Simulation summary

formula & space group & system & theory & result \\
\hline
SrAcAlO4 & Cmcm & - & r²SCAN, of the electrons alone, at long wavelengths & optical refractive index 1.972; birefringence magnitude 0.009 \\
CuGaGe2P4 & I-4 & temperature: 300 & DFT (r2SCAN) & r2SCAN Boltzmann-transport lattice thermal conductivity κ_l along the best-conducting direction at room temperature 51.66 W/m·K; lattice contribution to the thermal conductivity along the least conducting axis at room temperature, calculated by solving the BTE with the r²SCAN functional 48.54 W/m·K; κ_L anisotropy (max/min) at room temperature from the r²SCAN phonon BTE 1.06; average lattice thermal conductivity κ_L at room temperature without isotope scattering (Boltzmann transport equation, r2SCAN) 54.83 W/m·K; mean phonon Γ/ω at room temperature (r2SCAN BTE) 0.6 %; fraction of the phonon thermal conductivity carried by interband tunneling at room temperature (r2SCAN BTE) 0.0 % \\